First-principles data

[r²SCAN] interstitial Ir in amorphous Sc2O3, charge 0, mean over cells (remark: a learned potential made the glass): Bader charge of iridium (Ir) at the saddle point of the diffusion hop = 0.03 e, total magnetization at the diffusion saddle point = 1 Bohr magnetons, nearest-neighbour distance of Ir at the migration saddle point = 2.02 Å, strain energy of the glass at the transition state of migration = 1.75 eV
[r²SCAN] an extra Ir atom in amorphous Si2N2O, charge 0, mean over cells (remark: a learned potential made the glass): Bader charge of iridium (Ir) at the saddle point of the diffusion hop = -0.10 e, total magnetization at the diffusion saddle point = 1 Bohr magnetons, nearest-neighbour distance of Ir at the migration saddle point = 2.16 Å, strain energy of the glass at the transition state of migration = 2.23 eV